formula & space group & system & theory & calculated smallest direct gap [eV] \\
\hline
YRbS$_{2}$ & R$\bar{3}$m & (0001) plane strained biaxially by +1.6% & LDA (VWN) & 2.741 \\